[r2SCAN+rVV10] α-cristobalite SiO₂(101) slab bearing 4.9 single silanols (≡Si-OH) per square nanometer of surface, band of the antisymmetric deformation of CH3 bonded to C (2 modes per cell) at the reacting site before the step O-Ru(EtCp)* + N2H4 → O-Ru(NHNH2)* + EtCpH (earlier: Ru(EtCp)(dmpd) binds at O-H and loses dmpd as Hdmpd; dmpd = 2,4-dimethylpentadienyl), 1.6 nm² supercell (remark: not checked against measurements): infrared intensity (per cell, field normal to the surface) = 5.3 km/mol